Calculated properties

At the r2SCAN ΔSCF on r2SCAN+rVV10 geometries level, a surface Ru atom (bonded to 6 Al and 4 Ru, and to 2 C of the adsorbate; 0.2 Å above the adsorbate-free surface's top heavy atom; one of 2 alike) beside reacted Cr(CO)6 (split into C5CrO5 (on Al and Ru) and CO (on Al and Ru)) on pristine RuAl (110) facet (coverage 1.00 per nm²) (remark: its lab check passed, but had no case like this; other products may be lower) shows a core-level Ru 3d5/2 binding-energy shift (relative to the substrate's own line) of 0.50 eV, an initial-state part of the Ru 3d5/2 shift (relative to the substrate's own line) of 0.51 eV and a final-state (screening) part of the Ru 3d5/2 shift (relative to the substrate's own line) of -0.01 eV.